Computed values

DFT (r2SCAN) predicts that Ti at infinite dilution in B2 ruthenium monosilicide has a heat of solution of Ti of -2.38 eV, a heat of solution of Ti at saturation of 0.19 eV and a change of volume by one atom of Ti of 3.3 Å³. DFT (PBEsol) gives Mg1 Zr8 [Cmcm] a shear modulus of 35 GPa and a Young's modulus of 93 GPa. DFT (r2SCAN) gives the (12-1) surface of Be8Sn7SiAs12P4 [P1] a surface energy of 0.9 J/m2. DFT (r2SCAN) gives Ge1 O7 Y3 [C222₁] (remark: the magnetic order is undecided) a net magnetic moment of 0.1 μB/atom. hybrid DFT (HSE06) predicts that O5 Y2 Zr1 [Cmc2₁] has a calculated least direct gap of 6.16 eV and a calculated band gap with spin-orbit coupling of 6.15 eV. DFT (r2SCAN) predicts that a (001) slab of N1 Sc4 [C2/c] has a work function of 3.2 eV. r²SCAN+rVV10 predicts that Ta4Ni3 [P6/mmm] (remark: the magnetic order is undecided) has a largest atomic moment of 0.16 μB, a magnetisation of 0.00 T, a size of the spin polarisation at Fermi level of 0.00 % and a lead of parallel spins over the best other order of -2 meV per magnetic atom. the study of doping limits (r²SCAN, against HSE06's band edges) gives orthorhombic lithium gallium sulfide a n-type doping limit below the conduction-band bottom of 0.81 eV and a p-type doping limit above the valence-band top of 0.70 eV. DFT (r2SCAN) gives Ni4Rh3 [I4/mmm] a density of 10.60 g/cm³, an energy above competing phases of 39 meV/atom, a cohesive energy of 4.95 eV/atom and a states at Fermi level of 0.99 per eV per atom. a search for surface states (r²SCAN) gives MgTiN2 [R-3m] (face: (1 0 4), atoms: as cut) a calculated gap at the face of 0.63 eV. DFT (r2SCAN) gives Ca7 F1 O17 Si4 Ta1 [Pc] a density of 3.66 g/cm³, an energy above competing phases of -11 meV/atom and a cohesive energy of 6.38 eV/atom. DFT (r2SCAN) gives the (110) surface of zinc-blende BePo [F-43m] (remark: on (110), next to Be and Po) a barrier to splitting gaseous H2 in r2SCAN of 1.055 eV, an energy of H2's fragments side by side in r2SCAN of 0.97 eV and a transition-state energy for splitting H2 in r2SCAN of 1.05 eV. DFT (r2SCAN) predicts that Ti2ReIn [Fm-3m] has a volume of 17 Å³/atom. RPBE gives Cu1 P1 Se1 Si1 [R3m] (remark: on (11−20)) a double layer's capacitance in RPBE of 11.9 μF/cm² and a potential of zero charge in RPBE of -0.01 V. DFT (r2SCAN) predicts that C4 Ta3 Zr1 [C2/m] has a net magnetic moment of 0.0 μB/atom. DFT (r2SCAN) predicts that Li24 Mo1 Nb7 O32 [Cm] has a formation energy of -2.6 eV/atom.